DFT results

When CH2CHCHO adsorbed on Ru(0001) is calculated with r2SCAN+rVV10//rev-vdW-DF2 (remark: the same calculation in rev-vdW-DF2 missed its lab check), the adsorbate binding energy (negative = attractive) is -2.85 eV and the energy of formation from CH₄(g), H₂O(g) and H₂(g) is 2.31 eV.
We ran rev-vdW-DF2//r2SCAN+rVV10 on H2O adsorbed on bare α-Al2O3(1-102) (coverage 0.82 per nm², intact) and found that its electronic adsorption energy ΔE_ads, exothermic negative is -1.49 eV.
We ran RPBE-D3//r2SCAN+rVV10 on N₂H₄ on the rutile SnO₂(110) facet, hydroxylated with 4.7 terminal and 4.7 bridging OH per nm² (non-dissociative adsorption, θ = 0.78 nm⁻²) (remark: not checked against measurements; depends on the slab's thickness) and found that its electronic adsorption energy ΔE_ads, exothermic negative is -0.63 eV.
We ran rev-vdW-DF2 on Rh(acac)(CO)2 adsorbed on Rh(111) precovered with 7.6 O per nm² (1.57 nm² cell, acac: acetylacetonate) (remark: this method missed its lab check on clean surfaces; the layer rearranges into a higher form than its reference, and a lower one may exist; the search may have missed a lower arrangement of the layer) and found that its adsorbate binding energy (negative = attractive) is -1.50 eV and its adsorption energy relative to that on the clean surface (positive = destabilized) is 1.78 eV.
When Hf(NEtMe)4 adsorbed on bare α-MoO3(010) (non-dissociative adsorption, θ = 0.77 nm⁻²) is calculated with r2SCAN+rVV10 (remark: not checked against measurements; the gap nearly closes, so it's sensitive to the cell and method), the electronic adsorption energy ΔE_ads, exothermic negative is -1.81 eV.
When HfCp2Me2 adsorbed on Mo(110), with half a layer of O in threefold hollows (2×1) (non-dissociative adsorption, θ = 0.89 nm⁻²) is calculated with vdW-DF2 (remark: not checked against measurements; at best metastable, as a reacted form is lower in r2SCAN+rVV10), the electronic adsorption energy ΔE_ads, exothermic negative is -0.77 eV.
We ran rev-vdW-DF2 on Br atom adsorbed on the clean W(110) surface (coverage of 0.88 nm⁻²) (remark: the same calculation in r2SCAN+rVV10 missed its lab check) and found that its electronic adsorption energy ΔE_ads, exothermic negative is -3.90 eV and its ΔE_ads relative to ½ Br₂(g) is -2.66 eV.
We ran r2SCAN+rVV10 on HfI4 adsorbed on β-Si3N4(0001) with 6.0 NH2 and 6.0 NH per nm² (coverage 0.67 per nm², intact) (remark: not checked against measurements) and found that its electronic adsorption energy ΔE_ads, exothermic negative is -1.19 eV.
When Al(CH₂CHCH₂)(C₂H₅)₂/IrAl(110) with mixed Al/Ir termination is calculated with optB88-vdW//rev-vdW-DF2 (remark: the same calculation in rev-vdW-DF2 missed its lab check), the adsorbate binding energy (negative = attractive) is -2.77 eV and the reaction energy of formation from solid aluminum, gaseous CH₄ and gaseous H₂ is 3.16 eV.
We ran optB88-vdW//rev-vdW-DF2 on HN(CH₃)₂/CoSi₂(110) with mixed Co/Si termination (remark: the same calculation in rev-vdW-DF2 missed its lab check) and found that its adsorbate binding energy (negative = attractive) is -1.30 eV and its energy of formation from CH₄(g), NH₃(g) and H₂(g) is 0.57 eV.
We ran rev-vdW-DF2 on NO adsorbed on Co/Si-terminated CoSi(100) (remark: this method missed its lab check) and found that its adsorbate binding energy (negative = attractive) is -2.54 eV and its energy of formation from NH₃(g), H₂O(g) and H₂(g) is 1.68 eV.
When SiF2 adsorbed on Si(111), with one H on each top Si atom (coverage 0.87 per nm², intact) is calculated with ωB97M-V//r2SCAN+rVV10 (remark: not checked against measurements), the electronic adsorption energy ΔE_ads, exothermic negative is -0.15 eV.
When adsorbed GaF₃ on alpha-cristobalite SiO₂(101), 4.9 single SiOH/nm² (non-dissociative adsorption, θ = 0.61 nm⁻²) is calculated with RPBE-D3//r2SCAN+rVV10 (remark: the same calculation in r2SCAN+rVV10 missed its lab check), the electronic adsorption energy ΔE_ads, exothermic negative is -1.24 eV.
When SiH4 adsorbed on zinc-blende ZnS(110), with one H2S for each top Zn, a third of them split into SH and H (non-dissociative adsorption, θ = 0.82 nm⁻²) is calculated with ωB97M-V//r2SCAN+rVV10 (remark: not checked against measurements; the surface is metastable, as it has a lower form), the electronic adsorption energy ΔE_ads, exothermic negative is -0.31 eV.
We ran rev-vdW-DF2 on HCl adspecies on the Si termination of C54 TiSi₂(111) (remark: this method missed its lab check) and found that its adsorbate binding energy (negative = attractive) is -0.23 eV.
When iPr-dad adsorbed on Ni(111) (iPr-dad: 1,4-diisopropyl-1,4-diazabutadiene) is calculated with rev-vdW-DF2 (remark: this method missed its lab check), the adsorbate binding energy (negative = attractive) is -2.66 eV and the energy of formation from CH₄(g), NH₃(g) and H₂(g) is 5.63 eV.
We ran RPBE//rev-vdW-DF2 on SiH₂Cl₂ adsorbed on Si-terminated NbSi₂(101̄2) precovered with 5.2 I per nm² (simulation cell of 1.53 nm² in the surface plane) (remark: the same calculation in rev-vdW-DF2 missed its lab check on clean surfaces; the surface itself rearranges) and found that its adsorbate binding energy (negative = attractive) is 0.30 eV.
We ran HSE06-D3//r2SCAN+rVV10 on EtI adsorbed on hydroxylated anatase TiO2(001), with 4.7 terminal OH per nm² (non-dissociative adsorption, θ = 0.78 nm⁻²) (remark: not checked against measurements; the real surface's reconstruction is left out) and found that its electronic adsorption energy ΔE_ads, exothermic negative is -0.68 eV.
When CH₂CF₂/Ir(111) is calculated with r2SCAN+rVV10//rev-vdW-DF2 (remark: the same calculation in rev-vdW-DF2 missed its lab check), the adsorbate binding energy (negative = attractive) is -1.72 eV and the energy of formation from CH₄(g), HF(g) and H₂(g) is 2.33 eV.
We ran HSE06-D3//r2SCAN+rVV10 on atomic H adsorbed on bare tetragonal SrTiO3(001), TiO2-ended (coverage of 0.83 nm⁻²) (remark: not checked against measurements; the program warned about an electronic state; a self-trapped state could be lower; the gap nearly closes, so it's sensitive to the cell and method; the real surface's reconstruction is left out) and found that its electronic adsorption energy ΔE_ads, exothermic negative is -2.47 eV and its ΔE_ads relative to ½ H₂(g) is -0.20 eV.
We ran RPBE-D3//r2SCAN+rVV10 on SiMe2(NMe2)2 adsorbed on a free monolayer of h-BN (non-dissociative adsorption, θ = 0.74 nm⁻²) (remark: not checked against measurements) and found that its electronic adsorption energy ΔE_ads, exothermic negative is -0.49 eV.
We ran r2SCAN+rVV10//rev-vdW-DF2 on HCl adsorbed on Si-terminated MnP-type RhSi(011) (axes b < a < c) (remark: the same calculation in rev-vdW-DF2 missed its lab check) and found that its adsorbate binding energy (negative = attractive) is -0.37 eV.
We ran r2SCAN+rVV10 on adsorbed AlCl₃ on a hydroxylated monoclinic HfO₂(1̄11) slab with 2.3 terminal OH, 2.3 bridging OH and 2.3 H₂O per square nanometre (non-dissociative adsorption, θ = 0.76 nm⁻²) (remark: not checked against measurements; counts from the monomer, though the vapour can be largely dimers; a bond of the surface opens) and found that its electronic adsorption energy ΔE_ads, exothermic negative is -3.00 eV.
When clean TiN(100) with adsorbed SiH₂Cl₂ (non-dissociative adsorption, θ = 0.86 nm⁻²) is calculated with rev-vdW-DF2 (remark: the same calculation in r2SCAN+rVV10 missed its lab check; at best metastable, as a reacted form is lower in r2SCAN+rVV10), the electronic adsorption energy ΔE_ads, exothermic negative is -1.51 eV.